r2SCAN+rVV10 predicts that the reaction Hf-O-H* + HfCl4 → Hf-O-HfCl3* + HCl (next cycle's ligand exchange; following O-H* + HfCl4 → O-HfCl3* + HCl and then O-HfCl3* + H2O → O-HfCl2(OH)* + HCl and then O-HfCl2(OH)* + H2O → O-HfCl(OH)2* + HCl and then O-HfCl(OH)2* + H2O → O-Hf(OH)3* + HCl; the grafted Hf is bonded to one O and one OH of the surface) on alpha-cristobalite SiO2 (101) surface, single silanol coverage 4.9 /nm² (A = 1.63 nm² per surface cell) has a new Hf-O bond length in the product of 1.94 angstrom. r2SCAN+rVV10 gives the reaction O-H* + HfCpCl3 → O-Hf(C5H5)Cl2* + HCl (HfCpCl3 = trichloro(cyclopentadienyl)hafnium) on amorphous TiO2 surface bearing 4.1 OH groups per nm² (A = 1.46 nm² per cell) (remark: one patch of a glass that a learned potential made) a newly formed Hf-O bond length in the product of 2.20 angstrom. r2SCAN+rVV10 predicts that the reaction O-Hf(NMe2)3* + H2O → O-Hf(NMe2)2(OH)* + HNMe2 (co-reactant's ligand exchange; following O-H* + Hf(NMe2)4 → O-Hf(NMe2)3* + HNMe2; the grafted Hf is bonded to one O and one OH of the surface) on amorphous HfO2 with 6.7 OH per nm² (1.19 nm² cell) (remark: one patch of a glass that a learned potential made) has a new Hf-O bond length in the product of 2.10 angstrom.